Calculated properties

Formula & Symmetry & System & Functional & Remark & Result \\
\hline
ordered Zr$_{0.25}$Ti$_{0.75}$O$_{2}$ & Cmmm & - & r2SCAN+D3(BJ)-ATM & - & hole effective mass m$_{h}$* harmonically averaged over directions 2.307 m_e \\
ordered Sn$_{1.5}$Ge$_{1.5}$N$_{4}$ & C2 & - & GLLB-SC & doubtful & hole effective mass m$_{h}$* harmonically averaged over directions 1.860 m_e \\
chalcopyrite zinc silicon arsenide & - & - & PBE & - & hole effective mass m$_{h}$* harmonically averaged over directions 0.135 m_e \\
Bi4 Ge1 Te7 & P-3m1 & +3% biaxial strain in the (0001) plane, other dimensions held & rev-vdW-DF2 & - & hole effective mass m$_{h}$* harmonically averaged over directions 0.134 m_e; strain energy 15.33 meV/atom; mean in-plane normal stress in the tension-positive convention 2.349 GPa \\
Pb2ZrSnSe6 & Cm & +2.25% shear strain between [100] and [010] & PBE & - & hole effective mass m$_{h}$* harmonically averaged over directions 1.162 m_e \\
Tl$_{2}$CO$_{3}$ (thallium(I) carbonate) & C2/m & +4.5% biaxial strain in the (010) plane, other dimensions held & r2SCAN & doubtful & hole effective mass m$_{h}$* harmonically averaged over directions 3.800 m_e \\
O6 Sn1 Sr2 Zr1 & I4/m & +0.75% biaxial strain in the (001) plane & PBEsol & doubtful & hole effective mass m$_{h}$* harmonically averaged over directions 2.259 m_e \\
S3 Se1 Te2 Zn6 & P3m1 & - & PBE & - & hole effective mass m$_{h}$* harmonically averaged over directions 0.316 m_e \\
ordered ZnSe$_{0.5}$Te$_{0.5}$ & P3m1 & - & PBE & - & hole effective mass m$_{h}$* harmonically averaged over directions 0.204 m_e; G$_{Hill}$ 23.90 GPa; isotropic Young's modulus in the Voigt–Reuss–Hill (VRH) scheme 61.75 GPa; ΔE relative to R3m 5.48 meV/atom; Poisson's ratio from the Hill-averaged bulk and shear moduli 0.292 \\
Al2 Ga1 In3 N6 & P3m1 & P3m1 order with 12% unlike pairs & PBEsol & - & hole effective mass m$_{h}$* harmonically averaged over directions 0.483 m_e; E − E(P3m1 order, 25% unlike pairs) -2.685 meV/atom \\
Ag1 Al5 Se8 & F-43m & - & PBE & - & hole effective mass m$_{h}$* harmonically averaged over directions 0.736 m_e \\
ordered Ca$_{0.5}$Sr$_{0.5}$ZrO$_{3}$ & Cmmm & - & PBE & - & hole effective mass m$_{h}$* harmonically averaged over directions 1.293 m_e; ΔE relative to Amm2 -33.57 meV/atom \\
PbSc2ZrO6 & P4/mmm & - & PBEsol & doubtful & hole effective mass m$_{h}$* harmonically averaged over directions 1.075 m_e \\
Nb1 O5 Ta1 & C2/m & -1.2% uniaxial strain along [010] & PBEsol & - & hole effective mass m$_{h}$* harmonically averaged over directions 1.906 m_e; strain energy 3.311 meV/atom; σ (uniaxial, tension positive) -5.457 GPa \\
Hf1 O8 Sn3 & C222 & on the lattice of HfTi3O8 & PBEsol & doubtful & hole effective mass m$_{h}$* harmonically averaged over directions 2.130 m_e \\
ordered Ge$_{0.5}$Si$_{2.5}$N$_{4}$ & Pm & +1.12% shear strain between [001] and [010] & GFN1-xTB (tight binding) & - & hole effective mass m$_{h}$* harmonically averaged over directions 1.849 m_e; strain energy 0.287 meV/atom; shearing stress (τ) 0.713 GPa \\
Ge2 Hf1 N8 Si3 & C2 & -2% biaxial strain in the (001) plane & rSCAN & doubtful & hole effective mass m$_{h}$* harmonically averaged over directions 1.458 m_e \\
Mg1 O6 Pt1 Sr3 & R-3c & -1.6% uniaxial strain along [1-100] & PBE & doubtful & hole effective mass m$_{h}$* harmonically averaged over directions 1.837 m_e \\
LaZnPO & P4/nmm & +1% biaxial strain in the (100) plane & LDA & - & hole effective mass m$_{h}$* harmonically averaged over directions 0.397 m_e \\
Sb$_{2}$S$_{3}$ (antimony sulfide) & - & 2D slab & LDA & - & hole effective mass m$_{h}$* harmonically averaged over directions 1.929 m_e \\
ordered TiS$_{0.5}$Se$_{1.5}$ & - & 2D slab & r2SCAN & - & hole effective mass m$_{h}$* harmonically averaged over directions 0.481 m_e \\
SnTe (tin(II) telluride) & - & 2D slab & GLLB-SC & doubtful & hole effective mass m$_{h}$* harmonically averaged over directions 0.051 m_e \\
BaHfO2S & P4/mmm & - & PBEsol & doubtful & hole effective mass m$_{h}$* harmonically averaged over directions 1.422 m_e \\
Br2 P1 Rb5 & P4/mmm & - & PBE+D3(BJ) & - & hole effective mass m$_{h}$* harmonically averaged over directions 1.984 m_e \\